Simulation summary

crystal, theory, remark, "reaction energy E_rxn, non-interacting separate adsorbates [eV]"
surface reaction Rh(CH2CHCHCH2)* + O* = Rh* + CH2CHCH(CH2)O* on the (100) facet of Rh, RPBE//rev-vdW-DF2, this method puts whole depositions too far uphill, 0.75
elementary step Ir(CH2CHCH2)(CO)3* + O* → Ir(CO)3* + CH2CH(CH2)O* on Ir(100), rev-vdW-DF2, this method puts whole depositions too far uphill, -0.26
CH3N* → CH2N* + H* on the Al-terminated NiAl(100) surface, rev-vdW-DF2, not checked against measurements, -0.05